* MnN [I4/mmm], -1% biaxial strain in the (001) plane: HSE12 net magnetic moment 0.00 μB/atom
* orthorhombic Fe<sub>14</sub>CoCd intermetallic [Cmmm, orthorhombic], (001) biaxial strain, ε = +2.4%: r²SCAN net magnetic moment 2.47 μB/atom